When the (100) face of Cr2F8MnZn in C2/m (10.2 Å slab) is calculated with r²SCAN (remark: not the ground state; doubtful), the workfunction is 3.10 eV. When a neutral vacancy on the Sb sublattice in AuBa2Sb in Fm-3m (supercell of 32 atoms) is calculated with r²SCAN, the mean outward relaxation of the nearest neighbours around the defect is 0.029 Å and the largest displacement of a host atom is 0.235 Å. When Bi substituting for Mg (site 2 of 2) in Mg2SiO4 in P-3m1 (1 in 12) is calculated with HSE, the calculated maximum gap around the Fermi energy is 3.405 eV, the calculated energy separation between the highest filled and lowest empty states is 1.680 eV, the net μ_spin per cell is 1 μB and the largest on-site spin moment is 0.200 μB. Measurements on undoped Mg2SiO4 (forsterite, Pnma) find a band gap of 8.7 eV (300 K, normal-incidence specular reflectance). When Mo2NbS5Se in Cm is calculated with r²SCAN+D3(BJ), the a-axis lattice constant is 12.29 Å, the unit-cell parameter b is 3.258 Å, the lattice constant c is 9.694 Å, the ρ is 5.189 g/cm³, the nearest-neighbor distance averaged over all atoms is 2.421 Å and the ∠(a, c) of the conventional cell is 120.2 °.